scalar-relativistic r2SCAN run on pair of neutral As and Tl atoms in vacuum, lowest state found, E(AB) − E(A) − E(B) (remark: not checked against measurements; lacks spin-orbit coupling, which matters here) finished: interaction energy (1.8 Å apart) = 4.938 eV, interaction energy (2 Å apart) = 1.182 eV, interaction energy (2.2 Å apart) = -0.700 eV, interaction energy (2.4 Å apart) = -1.410 eV
DFT-HSE06 run on interstitial O near the interface of amorphous SiO2 on amorphous InGaZnO4, 1.7 Å into the amorphous InGaZnO4 from interface 2, bonded to 1 O at charge +2, bonded to 1 Ga + 1 In + 1 Zn at charge -2 (remark: one site in one model) finished: net spin moment (charge state 0) = 0.00 μB, length of the O atom's shortest bond, to O (charge state 0) = 1.448 Å, intrinsic atomic orbital (IAO) charge of the O atom (charge state 0) = -0.55 e
r2SCAN+rVV10 run on initially bare CoSi2(111), ending in a Si-Co-Si trilayer, after adsorbing 24.6 H per nm², surface unit cell of 1.10 nm² (remark: a rebuilt layer, which a real surface needn't reach) finished: mean Bader charge before the modification (lifted surface Si bonded to 3 H of the added atoms) = 0.41 e, mean Bader charge after the modification (lifted surface Si bonded to 3 H of the added atoms) = 2.32 e, mean length of the intact back bonds to Co before the modification (lifted surface Si bonded to 3 H of the added atoms) = 2.260 Å, mean length of the intact back bonds to Co after the modification (lifted surface Si bonded to 3 H of the added atoms) = 2.380 Å
LC-ωPBE-D3(BJ)/SMD//B3LYP-D4 run on the aqueous cleavage of the Si-Si bond of SiH2(OH)-Si(SiH3)3 (a cluster model of silicon) by water, 3 further explicit waters, in pure water, direct path with no adduct (remark: this method missed its lab check) finished: Gibbs energy of the reactant complex relative to the separated reactants (25 °C) = 12.3 kJ/mol, Gibbs energy of the first transition state relative to the separated reactants (Si-O forms, Si-Si breaks and H transfer, 25 °C) = 86.5 kJ/mol, Gibbs energy of the intermediate relative to the separated reactants (with the bond broken and a new group on the center, 25 °C) = 62.9 kJ/mol, Gibbs energy of the product complex relative to the separated reactants (25 °C) = -62.0 kJ/mol
RPBE run on single cobalt atom on the (100) face of palladium (remark: the same calculation in r2SCAN+rVV10 missed its lab check on barriers; the slab's magnetism may be an artefact) finished: hopping diffusion barrier in the easiest direction = 0.925 eV, barrier for exchange with a surface atom = 0.524 eV
LAK on r2SCAN geometries run on InP:Mg (F-43m, [Mg] = 1.2×10²¹ cm⁻³, 6.25% of the In sublattice), periodic doping, neutral charge state, lattice vectors held at pristine r2SCAN+rVV10 values, SOC off (remark: the same calculation in HSE06 missed its lab check) finished: calculated change in the band gap on doping (between the host-like band edges) = 0.103 eV
ωB97X-D3(BJ) run on gaseous Nb(vinyl)F4, name: tetrafluoro(vinyl)niobium finished: Hirshfeld charge on the Nb atom = 1.06 e, Hirshfeld charge on the vinyl ligand = -0.10 e, least positive Hirshfeld charge on one F atom = -0.25 e, most positive Hirshfeld charge on one F atom = -0.23 e
a collision-limit estimate on ωB97M(2)//PBE0-D3(BJ) with Lindemann falloff run on gas-phase reaction SiH2(CH3)2 → SiH(CH3)2 + H (remark: not checked against measurements) finished: log10 of an upper bound on the rate constant in s⁻¹ (300 °C, in 100 Pa of N2) = -18.7